crystal & space group & theory & density-of-states mass of the electrons [mₑ] & density-of-states mass of the holes [mₑ] & electrons' least distance to the next band, among the states near their edge [eV] & electron mass in the lightest direction [mₑ] & electron mass in the heaviest direction [mₑ] & distance from the electrons' edge to the other spin's [eV] \\
\hline
BaAg2GeS4 & I222 & r2SCAN meta-GGA & 0.31 & 0.50 & 1.49 & 0.23 & 0.45 & 0.00 \\